Computed values

* B6P4SbAs (C222): GGA-PBEsol mean interatomic distance between antimony and its 4 nearest neighbouring atoms 2.182 angstrom